Task: estimate the GGA-PBEsol result for a neutral V_Ce center in Ba₂CePtO₆ [#225] (vs. pure elements, 40 atoms/cell).
Answer: formation energy 11.70 eV

Task: estimate the optB88-vdW result for a Cu_Ta center in 2H-tantalum(IV) selenide [#194] (1 out of 8) (remark: doubtful: it includes the strain energy of another functional's geometry).
Answer: substitutional energy 2.78 eV